Computed values

## reaction Rh(EtCp)(CO)2* → Rh(EtCp)(CO)* + CO* on Rh(111)
RPBE//rev-vdW-DF2 results
remark: this method puts whole depositions too far uphill
reaction energy (each species adsorbed separately): -0.53 eV

## N₂ on Co(0001)
rev-vdW-DF2 results
shortest bond from adsorbate N to surface Co: 1.81 Å
N-N bond length within the adsorbate: 1.12 Å

## AlMe3 adsorbed on TiN(111), with a full layer of NH in the places of the next N, adsorbed without dissociation, 1.08/nm²
vdW-DF2 results
remark: not checked against measurements; an idealized termination
adsorption energy (against half a free Al2Me6 molecule): -0.26 eV

## the aqueous conversion of [Ta(NO2)(OH)4(H2O)] (distorted octahedral, singlet, ligand bound by 1 O) to [Ta(NO2)(OH)4(H2O)] (pentagonal bipyramidal, singlet, ligand bound by 2 O), ligand, in any protonation state: nitrite
PBE0-D3(BJ)/SMD//B3LYP-D4 with no outer waters results
remark: not checked against measurements
standard Gibbs energy change at 25 °C: 9.3 kJ/mol

## neutral Co atom interacting with a neutral Sr atom in vacuum, positive sign corresponds to δ+ on Sr, lowest electronic state obtained
scalar-relativistic r2SCAN results
dipole moment (2 Å apart): 3.75 D
dipole moment (2.2 Å apart): 4.20 D

## Na-Ga co-doped wurtzite ZnO with 8.33% Na and 8.33% Ga on the cation sites, stress-free, Zn₄₀Na₄Ga₄O₄₈ SQS supercell, one configuration
DFT-LDA results
remark: not checked against measurements
longitudinal sound speed along c at open circuit: 6.24 km/s

## the gas-phase dissociation SiF4(NHMe2) → SiF3(NHMe2) + F
r2SCAN-D4//ωB97X-D3(BJ) results
remark: not checked against measurements
bond dissociation energy at 0 K: 6.64 eV

## tBuOH adsorbed on bare CoSi2(111), ending in a Si-Co-Si trilayer, coverage 0.91 per nm², intact
r2SCAN+rVV10 results
remark: not checked against measurements
adsorption energy (negative if bound): -0.95 eV

## amorphous indium gallium zinc oxide with an atomic ratio of In:Ga:Zn = 2:1:3, In atom (bonded to 6 O; 3.57 Å from the defect) at an O vacancy (charge +2; the missing O was bonded to 2 In and 1 Zn; nearest metals Zn at 2.1 Å, In at 2.2 Å, In at 2.3 Å, In at 3.3 Å and Zn at 3.5 Å)
HSE06 on r2SCAN geometries results
remark: such values missed their lab check, which had only other elements; a learned potential made the glass
quadrupole coupling C_Q of ¹¹⁵In: 138 MHz

## freestanding (111)-oriented Hf₀.₅Zr₀.₅O₂ thin film 3 cation layers thick, cut from the ferroelectric orthorhombic Pca2_1 phase, c-axis polarization, plane-by-plane Hf/Zr alternation, top and bottom each with 4 × (2 F in place of one O) per 45 Å² cell
r2SCAN+rVV10 results
remark: not checked against measurements; it may have no barrier to the lower form; only metastable
vacuum level at the polarization's positive face minus that at its negative face: 0.17 eV
change in ionisation energy from the bare film (from the bulk band edge, mean of both faces): 1.71 eV

## non-crystalline Al₃Y, melt-and-quench method
DFT (PBEsol) results
remark: a learned potential made the glass
typical distance from Y to the nearest Y: 3.55 Å
typical distance from Y to the nearest Al: 2.96 Å
typical distance from Al to the nearest Al: 2.64 Å

## the gas-phase dissociation GeEt3Cl → GeEt3 + Cl
B2GP-PLYP-D3(BJ)//ωB97X-D3(BJ) results
remark: not checked against measurements
bond dissociation energy at 0 K: 4.51 eV